DFT results

Calculations on monoclinic Ca$_{2}$LaCu$_{4}$Ga$_{2}$ in C2/m with HSE12 yield a calculated electronic band gap of 0.00 eV.

With r²SCAN, we obtain for an orthorhombic MoPt$_{2}$(110) slab in Immm (6.8 Å film) a calculated electronic band gap of 0.00 eV.

With GGA-PBEsol, we obtain for tetragonal RuAl$_{8}$ in I4/mmm a calculated electronic band gap of 0.00 eV.

With HSE, we obtain for a trigonal Al$_{2}$AsSb(11$\bar{2}$0) slab in P3m1 (8.3 Å film) a calculated electronic band gap of 1.90 eV.

With HSE, we obtain for rhombohedral Ti$_{2}$GaN in R3m a calculated electronic band gap of 0.00 eV.

With HSE, we obtain for Ba4AuPSeS in Pm a calculated electronic band gap of 0.90 eV.

Calculations on a rhombohedral SrCaNF(11$\bar{2}$0) slab in R3m (10.8 Å film) with sX-LDA yield a calculated electronic band gap of 1.17 eV.

Calculations on an orthorhombic WAg(010) slab in Cmme (8.9 Å film) with HSEsol yield a calculated electronic band gap of 0.00 eV.

With HISS+SOC, we obtain for monoclinic Ca$_{2}$LaSbO$_{6}$ in P2$_{1}$/c a calculated electronic band gap of 6.28 eV.

With optB88-vdW, we obtain for an orthorhombic PtZn$_{3}$(100) slab in Pmmn (8.7 Å film) a calculated electronic band gap of 0.00 eV.

With r²SCAN, we obtain for Ti2PdN in R-3m a calculated electronic band gap of 0.00 eV.

Calculations on a tetragonal Y$_{3}$Ni$_{2}$Zn(101) slab in P4/mmm (12.9 Å film) with MS0 yield a calculated electronic band gap of 0.00 eV.

Calculations on a rhombohedral SrNiCu$_{2}$(11$\bar{2}$0) slab in R3m (10.3 Å film) with MS1 yield a calculated electronic band gap of 0.00 eV.

Calculations on the (001) surface of Nb8Pd in Fmmm (13.7 Å film) with HSE yield a calculated electronic band gap of 0.00 eV.

With HSE, we obtain for a tetragonal Ta$_{5}$Mo$_{4}$Co(110) slab in P4/mmm (9.0 Å film) a calculated electronic band gap of 0.00 eV.

Calculations on monoclinic Cd$_{2}$Zn$_{4}$S$_{2}$Te$_{3}$Se in C2 with r²SCAN yield a calculated electronic band gap of 0.28 eV.

With HSEsol, we obtain for La4GeSb in P21/m a calculated electronic band gap of 0.00 eV.

Calculations on a (110) film of RuCuZn2 (about 8 Å thick, with Ag for the outermost Cu) with HSE yield a calculated electronic band gap of 0.00 eV.

Calculations on monoclinic CdTa$_{2}$O$_{6}$ in C2/m with r2SCAN50 yield a calculated electronic band gap of 8.68 eV.

Calculations on the (010) surface of TiPtGe2 in Pmc21 (12.9 Å film) with GGA-PBEsol yield a calculated electronic band gap of 0.00 eV.

With BEEF-vdW, we obtain for an orthorhombic SrPtO$_{3}$(110) slab in Cmcm (9.2 Å film) (remark: doubtful: the gap is so narrow that the bands may be crossed or inverted) a calculated electronic band gap of 0.14 eV.

With HSE, we obtain for an alpha-GaF$_{3}$(10$\bar{1}$0) slab (7.2 Å film) a calculated electronic band gap of 6.56 eV. As measured, bulk GaF3 (rhombohedral, R-3c) has a band gap of 9.6 eV.

With GGA-PBEsol, we obtain for a (110)-oriented film of ScIrGa$_{2}$ (about 8 Å thick (on the ordered crystal's own axes)) a calculated electronic band gap of 0.00 eV.

Calculations on BaMgPF in P4/nmm with HISS+SOC yield a calculated electronic band gap of 2.71 eV.